Computed values

At the r2SCAN level, Al4RhCo3 (space group P4/mmm) shows a Curie–Weiss temperature of -36 K.